When a neutral oxygen vacancy (site 3 of 5) in silica (C2, #5) (24-atom cell, O-rich) is calculated with PBE+D3 (remark: doubtful: it includes the strain energy of another functional's geometry), the energy of formation is 5.59 eV.
When a neutral Zr-on-Hf antisite (site 1 of 2) in Hf3ZrTi2N6 (P2/m) (24-atom cell, from the pure elements) is calculated with PET-OMAD-S (machine-learned potential), the energy of formation is -0.07 eV.